According to r2SCAN, an O atom (bonded to 1 In, 1 Ga and 2 Zn; 3.27 Å from the defect) at interstitial H (charge -1; as H on metal; nearest metals Zn at 1.6 Å, Ga at 1.9 Å, Zn at 2.7 Å, Zn at 3.0 Å and Zn at 3.6 Å) in am-InGaZnO4 (remark: such values missed their lab check; a learned potential made the glass; usually not the lowest form at this charge) has a C_Q(¹⁷O) of -2.88 MHz and a quadrupolar asymmetry of 0.77.